RbNbI6 in C2/c; r2SCAN+rVV10; d_NN(Nb–I) 2.76 Å; d_NN(Rb–I) 3.92 Å
Rh₂Ru₃Ni in #2; r²SCAN; distance between nearest ruthenium atoms 2.59 Å; distance between nearest rhodium atoms 2.61 Å; d_NN(Ni–Rh) 2.62 Å; d_NN(Ni–Ru) 2.62 Å
CaICl in Pnma; r2SCAN+rVV10; d_NN(Ca–Cl) 2.73 Å; d_NN(Ca–I) 3.12 Å
Pd₆VTe in #123; r²SCAN; distance between nearest palladium atoms 2.72 Å; d_NN(V–Pd) 2.72 Å; d_NN(Pd–Te) 2.80 Å
Nb₂Ti₂Cu₃O₁₂ in #12; r²SCAN; d_NN(Cu–O) 1.94 Å; d_NN(Ti–O) 1.97 Å; d_NN(Nb–O) 1.98 Å
GaPtNd in #62; r²SCAN; d_NN(Pt–Ga) 2.63 Å; d_NN(Nd–Pt) 2.98 Å
BaInBi4 in F-43m; r2SCAN+rVV10; distance between nearest bismuth atoms 3.28 Å; d_NN(In–Bi) 3.89 Å; d_NN(Ba–Bi) 3.90 Å
La2MnAuC in P4/mmm; r²SCAN; d_NN(Mn–C) 1.97 Å; d_NN(La–C) 2.66 Å; d_NN(La–Au) 3.31 Å
Sn₄Y₅ in #193; r²SCAN; d_NN(Y–Sn) 2.99 Å; distance between nearest yttrium atoms 3.30 Å
YNi2As2 in I4/mmm; r²SCAN; d_NN(Ni–As) 2.33 Å; d_NN(Y–As) 3.11 Å
La2NpO6 in C2/m; r²SCAN; d_NN(Np–O) 1.93 Å; d_NN(La–O) 2.35 Å
In₃PdY₃Ge₂ in #189; r²SCAN; d_NN(Pd–In) 2.80 Å; d_NN(In–Ge) 2.83 Å; d_NN(Y–Pd) 3.00 Å